Q: What does HSE06 give for Mg on Al's site next to Mg on Al's site in theta-Al2O3 (C2/m) (in its lowest form at each charge) (remark: not checked against measurements)?
A: The relaxation volume (charge 0) is 12.3 Å³.

Q: What does r2SCAN on HSE06 geometries give for Li on C's site in C (Fd-3m) (charge +1, spin 1, about C3v symmetry, nucleus: Li with 10 C at 1.73 to 2.43 Å, part of the defect, 1.73 Å from the atom with the most spin) (remark: may be spin-contaminated)?
A: The isotropic ⁷Li hyperfine coupling a is 70.7 MHz, the axial ⁷Li hyperfine coupling b (A∥ = a + 2b) is -6.17 MHz, the quadrupole coupling eQVzz/h of ⁷Li is -0.08 MHz and the net spin on the atom (in its Voronoi cell) is 0.210 electrons.

Task: estimate the HSE06 on r2SCAN geometries result for a Zn atom (bonded to 4 O at 1.93 to 1.99 Å) in amorphous In-Zn mixed oxide with a molar In-to-Zn ratio of 2:1 (pristine, quenched model 8) (remark: such values missed their lab check; a learned potential made the glass).
Answer: quadrupole coupling C_Q of ⁶⁷Zn -15.7 MHz

Q: What does r²SCAN give for the O_i-N_i complex in c-elemental silicon (net magnetization 1 μB (q = 0), 0 μB (q = -1)) (remark: one charge is never the lowest (negative U); such energies were too low in their lab check)?
A: The vertical photoionization energy (electron release from charge -1) is 0.19 eV and the vertical emission energy if radiative (hole capture at charge -1) is 0.58 eV.

Task: estimate the HSE06 result for a Ga_Ge center in rutile germanium(IV) oxide (charge 0, spin 1/2, about Cs symmetry, nucleus: Ge with 6 O at 1.83 to 2.00 Å, 2.0 Å from the atom with the most spin).
Answer: net spin on the atom (in its Voronoi cell) -0.008 electrons, net s spin on the atom (in its PAW sphere) -0.002 electrons, net p spin on the atom (in its PAW sphere) -0.006 electrons and net d spin on the atom (in its PAW sphere) -0.002 electrons

Q: What does r2SCAN+rVV10 give for a C atom (in a molecule with no bond to the surface; bonded to 3 H and C; one of 4 alike) of intact adsorbed SiH3(NiPr2) on am-InGaZnO4 with a surface OH concentration of 6.9 per nm² (areal coverage of 0.86 per square nanometer) (remark: one small patch, and a learned potential made the glass; the surface is metastable, as it has a lower form)?
A: The bond length C-H is 1.09 Å, the bond length C-C is 1.52 Å and the height above the adsorbate-free surface's top heavy atom is 2.1 Å.

Task: estimate the LAK ΔSCF on r2SCAN geometries result for a Ga atom (neighbours O at 1.87, 1.89, 1.95 and 1.98 Å; H at 1.93 Å; nearest metal In at 3.03 Å; 1.93 Å from the defect) at an O vacancy with one H 2.6 Å away (charge -1; as H on metal; the missing O was bonded to 3 In and 1 Ga; the metals nearest to the vacant site are In at 1.7 Å, Ga at 2.2 Å, In at 2.2 Å, Ga at 2.5 Å and Ga at 3.5 Å) in amorphous In-Ga mixed oxide with a molar In-to-Ga ratio of 2:1 (remark: not checked against measurements; a learned potential made the glass; metals trap two of the electrons, and in HSE06 such forms are almost never as stable as charge +1; without the cell's charged background, about 0.2 eV higher per unit of positive charge).
Answer: core-level Ga 2p binding-energy shift (relative to its element's mean in the defect-free film) 0.16 eV

Task: estimate the r2SCAN+rVV10 result for interstitial Ag in stibnite Sb2S3 (Pnma).
Answer: Bader charge of the Ag atom (defect charge +3) 0.44 e, Bader charge of the Ag atom (defect charge +1) 0.38 e and Bader charge of the Ag atom (defect charge -1) 0.17 e

Q: What does r2SCAN ΔSCF give for amorphous In-Ga-Zn oxide (In:Ga:Zn = 5:1:6) (defect-free) (remark: such values missed their lab check; a learned potential made the glass)?
A: The change in the mean binding-energy difference O 1s less Ga 2p (relative to crystalline β-Ga2O3, mean over 7 quenched samples) is -0.44 eV, the change in the mean binding-energy difference O 1s less Ga 2p (relative to crystalline β-Ga2O3, lowest of 7 quenched samples) is -0.54 eV, the change in the mean binding-energy difference O 1s less Ga 2p (relative to crystalline β-Ga2O3, highest of 7 quenched samples) is -0.27 eV, the scatter (1σ) of the change in the mean binding-energy difference O 1s less Ga 2p (over 7 quenched samples) is 0.09 eV, the change in the mean binding-energy difference O 1s less In 3d (relative to crystalline In2O3, mean over 7 quenched samples) is -0.03 eV and the change in the mean binding-energy difference O 1s less In 3d (relative to crystalline In2O3, lowest of 7 quenched samples) is -0.08 eV.

Q: What does r2SCAN molecular dynamics give for the recoil ejection of AlCl from the surface of initially clean Al(111) surface with Cl at a coverage of 3.6 × 10¹⁴ cm⁻² (kick along the outward normal to the group fragment of 1 Al and 1 Cl as a whole, which has 2 Al-Al and 2 Al-Cl bonds to the surface and whose Al lies 1.65 Å below the highest atom, 0.83 nm² cell at 0 K, one trajectory after a recoil of 2.249 eV)?
A: The angle of its flight from the normal (as the AlCl3 comes clear) is 28 degrees, the kinetic energy of its lateral motion (as the AlCl3 comes clear) is 0.03 eV, the kinetic energy of its rotation and vibration (as the AlCl3 comes clear) is 0.57 eV, the kinetic energy of the slab (as the AlCl3 comes clear) is 0.36 eV and the largest displacement in the slab (as the AlCl3 comes clear) is 0.28 Å.

Q: What does ωB97M-V/SMD//B3LYP-D4 give for the first transition state in the aqueous cleavage of the Ge-Ge bond of Ge(GeH3)(OH)2-GeH3 (a cluster model of germanium) by F⁻ (6 further explicit waters, etchant at 1 mol/L, associative path; at this point: Ge-F forms)?
A: The Ge-Ge Wiberg bond order (bond to the leaving group) is 0.93, the intrinsic atomic orbital charge on the central Ge is 0.94 e, the intrinsic atomic orbital charge on the leaving Ge is 0.25 e and the Ge-F Wiberg bond order (forming bond) is 0.13.

Task: estimate the HSE06 on r2SCAN geometries result for an O atom (bonded to 3 In and 1 Ga; 3.65 Å from the defect) at an O vacancy with one H 3.7 Å away (charge -1; as H on metal; the missing O was bonded to 4 In; the metals nearest to the vacant site are Ga at 1.7 Å, In at 1.7 Å, In at 1.8 Å, In at 3.2 Å and Zn at 3.6 Å) in amorphous indium gallium zinc oxide with an atomic ratio of In:Ga:Zn = 4:1:1 (remark: such values missed their lab check; a learned potential made the glass; it may ionize in a larger cell; metals trap two of the electrons, and in HSE06 such forms are almost never as stable as charge +1).
Answer: quadrupole coupling C_Q of ¹⁷O 2.63 MHz

Task: estimate the rev-vdW-DF2 result for acac/Ni2Al3(10-11) (Al-terminated) (1.21 nm² cell, acac: acetylacetonate) (remark: not checked against measurements; the surface itself rearranges; a forced packing, past saturation).
Answer: mean formation energy per adsorbate (5.0 per nm², against CH4(g), H2O(g) and H2(g)) 4.30 eV

Q: What does rev-vdW-DF2 give for an ordered monolayer of C6H6O (R-OH → RO* + ½ H2, R = phenyl) on clean Ir(111) (grafting density 3.93 molecules/nm², 2 per simulation cell) (remark: a ring has leant over, and binds through its carbons)?
A: The mean number of bonds to the surface is 4 per molecule, the mean bond length from the molecule's O to the surface's Ir is 2.09 Å and the mean bond length from the molecule's C to the surface's Ir is 2.22 Å.

Q: What does PW6B95-D3(BJ)//ωB97X-D3(BJ) give for the product complex of the gas-phase ligand exchange Cu(hfac)(cod) + AlH3 → CuH(cod) + AlH2(hfac) (singlet; cod: 1,5-cyclooctadiene, hfac: hexafluoroacetylacetonate) (remark: not checked against measurements)?
A: The enthalpy at 298 K relative to the separated reactants is -191.0 kJ/mol.

Q: What does r2SCAN+rVV10 give for (Mg, La) co-substituted perovskite SrZrO3 (1 Mg on Zr sites and 2 La on Sr sites per 8 formula units) (minimum-energy configuration among those examined, symmetry P1, at zero applied stress) (remark: not checked against measurements)?
A: The share of O in the valence band edge is 0.94, the share of Zr in the conduction band edge is 0.79, the share of La in the conduction band edge is 0.09, the share of O in the conduction band edge is 0.07 and the share of Sr in the conduction band edge is 0.05.

Q: What does r2SCAN+rVV10 give for (Ti, C)-codoped rock-salt Al0.67Sc0.33N with 8.33% of the cations replaced by Ti and 8.33% of the anions by C (σ = 0, single SQS configuration, Al28Sc16Ti4C4N44)?
A: The mean Bader charge of Al is 2.52 e, the mean Bader charge of Sc is 1.88 e, the mean Bader charge of Ti is 1.97 e, the mean Bader charge of N is -2.25 e and the mean Bader charge of C is -2.38 e.

Task: estimate the PBEsol ΔSCF on r2SCAN+rVV10 geometries result for a surface Al atom (bonded to H and 3 N; 0.1 Å below the adsorbate-free surface's top heavy atom) beside intact adsorbed SiH2I2 on clean AlN(10-10) (areal coverage of 1.08 per square nanometer) (remark: its lab check passed, but had no case like this; at best metastable, as a reacted form is lower).
Answer: core-level Al 2p3/2 binding-energy shift (relative to the substrate's own line) 0.93 eV

Q: What does HSE06 on r2SCAN geometries give for a Zn atom (bonded to 4 O; 3.78 Å from the defect) at an O vacancy holding one H (charge -1; as H on metal; the missing O was bonded to 1 In and 3 Zn; nearest metals Zn at 1.6 Å, Zn at 1.9 Å, In at 2.1 Å, Zn at 2.5 Å and Zn at 3.1 Å) in amorphous In-Zn mixed oxide with a molar In-to-Zn ratio of 1:5 (remark: such values missed their lab check; a learned potential made the glass; it may ionize in a larger cell; metals trap two of the electrons, and in HSE06 such forms are almost never as stable as charge +1)?
A: The quadrupole coupling C_Q of ⁶⁷Zn is 16.7 MHz.

Task: estimate the r2SCAN+rVV10//rev-vdW-DF2 result for CH3OH* → CH3* + OH* on CH2CHCHCH2-precovered Mo(110) (1.8 CH2CHCHCH2/nm²) (surface cell area 1.12 nm²) (remark: the same calculation in rev-vdW-DF2 missed its lab check on clean surfaces' barriers; the layer has a lower arrangement that the search missed; any barrier to entering the layer is left out).
Answer: energy of the transition state relative to the gas-phase reactant 0.15 eV

Task: estimate the PBEsol on r2SCAN geometries result for vacancy-assisted Ge migration in orthorhombic titanium monosilicide (Pnma) (substituting for Si, with an Si vacancy partner, cell setting b < c < a) (remark: not checked against measurements).
Answer: solute-vacancy binding energy (positive if they attract) 0.24 eV

Q: What does LAK ΔSCF on r2SCAN geometries give for an N atom (bonded to 6 Ti at 2.07 to 2.15 Å; 3.0 Å from the defect's centre; 2.2 Å into the electrode from the electrode's other outer plane) at O on N's site (4.3 Å into the electrode from the electrode's outer plane) in a stack of sandwich of non-crystalline ZrO2 between TiN(001) slabs (oxygen content raised by 5.2 atoms per nm²) (remark: atoms' shifts narrowly missed their lab check; one small model of the interface)?
A: The core-level N 1s binding energy (from the Fermi level, calibrated to one measured line) is 397.17 eV and the core-level N 1s binding-energy shift (relative to the mean line inside the electrode without the defect) is -0.06 eV.

Q: What does ωB97M-V/C-PCM//B3LYP-D4 give for Ge–Ge oxidation in Ge(OH)2F–GeH3 (Ge cluster model) by HO2⁻(aq) (3 additional explicit water molecules, 1 M etchant, stepwise oxidation) (remark: this method missed its lab check)?
A: The Gibbs energy of the reactant complex relative to the separated reactants (25 °C) is -10.2 kJ/mol, the Gibbs energy of the first transition state relative to the separated reactants (Ge-O forms, 25 °C) is -2.0 kJ/mol, the Gibbs energy of the intermediate relative to the separated reactants (adduct, 25 °C) is -41.1 kJ/mol and the Gibbs energy of the product complex relative to the separated reactants (25 °C) is -416.7 kJ/mol.

Task: estimate the transition-state theory with Eckart tunneling on PW6B95-D3(BJ)//ωB97X-D3(BJ) result for the gas-phase formation of Al(CH3)F2 and CH4 from Al(CH3)2F and HF by protonolysis (remark: the same calculation in ωB97M-V missed its lab check on rates; overstated, as the saddle lies below the reactants).
Answer: log10 of the rate constant in cm³ molecule⁻¹ s⁻¹ (100 °C, high-pressure limit) -10.6, log10 of the rate constant in cm³ molecule⁻¹ s⁻¹ (200 °C, high-pressure limit) -11.1, log10 of the rate constant in cm³ molecule⁻¹ s⁻¹ (300 °C, high-pressure limit) -11.4 and log10 of the rate constant in cm³ molecule⁻¹ s⁻¹ (400 °C, high-pressure limit) -11.6

Q: What does HSE06 on r2SCAN geometries give for an O atom (bonded to 1 In and 2 Ga; 3.60 Å from the defect) at interstitial H (charge +1; as a hydroxyl; nearest metals Zn at 2.4 Å, Ga at 2.6 Å, In at 2.7 Å, Ga at 2.9 Å and Ga at 3.3 Å) in amorphous indium gallium zinc oxide with an atomic ratio of In:Ga:Zn = 1:4:1 (remark: such values missed their lab check; a learned potential made the glass)?
A: The quadrupole coupling C_Q of ¹⁷O is 6.23 MHz.

Q: What does CCSD(T)//ωB97X-D3(BJ) give for the gas-phase dissociation GeMe3(O2CH) → GeMe2(O2CH) + CH3 (remark: not checked against measurements)?
A: The bond dissociation energy at 0 K is 3.54 eV.

Q: What does PBEsol ΔSCF on r2SCAN+rVV10 geometries give for a surface Zr atom (bonded to 6 O, and to C of the adsorbate; 1.3 Å below the adsorbate-free surface's top heavy atom; one of 3 alike) beside intact adsorbed MgCp2 on clean m-ZrO2(-111) (areal coverage of 0.75 per square nanometer) (remark: its lab check passed, but had no case like this; partly dissociated, with a bond stretched by over 18%; its calibration, in a metal, may not carry over; less sure for a transition metal in a compound)?
A: The core-level Zr 3d5/2 binding energy (from the vacuum level of the adsorbate-free surface, calibrated to one measured line) is 186.43 eV.

Task: estimate the PBEsol ΔSCF on r2SCAN+rVV10 geometries result for a Zr atom (bonded to 4 Cl, and to 2 Ge of the surface) of intact adsorbed ZrCl4 on bare Si0.5Ge0.5(100), with buckled dimers (p(2×2)) (coverage 0.82 per nm²) (remark: not checked against measurements; one random arrangement of the alloy; less sure, as electrons probably drifted into a level that the hole pulls down; less sure for a transition metal in a compound).
Answer: core-level Zr 3d5/2 binding-energy shift (relative to Zr bonded to 4 Cl in gaseous ZrCl4) -2.79 eV

Q: What does r2SCAN+rVV10 on r2SCAN geometries give for an extra W atom in amorphous In2O3 (charge +6, mean over cells) (remark: not checked against measurements; a learned potential made the glass; a saddle is unconfirmed; a lower path may be missing)?
A: The barrier to migrate 10 Å from its lowest site is 6.81 eV.

Task: estimate the DD-PBE0 on HSE06 geometries result for the Al_Si-Al_Si complex in tetragonal hafnium(IV) silicate (I4_1/amd) (charge -1, spin 1/2, about Cs symmetry, nucleus: Hf with 8 O at 2.07 to 2.32 Å, 2.19 Å from the atom with the most spin) (remark: this charge is never the stable one; the isotropic part lacks core polarization).
Answer: isotropic ¹⁷⁷Hf hyperfine coupling a -15.5 MHz and axial ¹⁷⁷Hf hyperfine coupling b (A∥ = a + 2b) -0.79 MHz

Q: What does PBEsol ΔSCF on HSE06 geometries give for a C atom (bonded to 1 N at 1.47 Å and 3 Si at 1.87 to 1.90 Å; bonded to the added N; 0.7 Å into the 4H-SiC from the interface at the C face (000-1) of 4H-SiC) at a C dangling bond (backed by three Si) with added NH2 (charge 0; 0.6 Å into the amorphous SiO2 from the interface at the C face (000-1) of 4H-SiC) in a stack of SiO2 on 4H-SiC(0001) and (000-1) (remark: atoms' shifts narrowly missed their lab check; one small model of the interface)?
A: The core-level C 1s binding-energy shift (relative to the mean line inside the 4H-SiC without the defect) is 0.95 eV, the initial-state part of the C 1s shift (relative to the mean line inside the 4H-SiC without the defect) is 0.66 eV and the final-state (screening) part of the C 1s shift (relative to the mean line inside the 4H-SiC without the defect) is 0.29 eV.

Task: estimate the optB88-vdW//rev-vdW-DF2 result for the reaction Al(CH3)3* → Al(CH3)2* + CH3* on Al/Ni-terminated NiAl(110) precovered with 7.5 CH3 per nm² (surface cell area 0.94 nm²) (remark: the same calculation in rev-vdW-DF2 missed its lab check on clean surfaces' barriers; the layer rearranges into a higher form than its reference, and a lower one may exist; an adsorbed state may be short-lived; the layer rearranges into a lower form than its reference; the layer has a lower arrangement that the search missed; the barrier may be too high, as the path starts above the reactants' lowest state; the saddle has no imaginary mode on a rigid slab).
Answer: reverse activation barrier from the separately adsorbed products 0.88 eV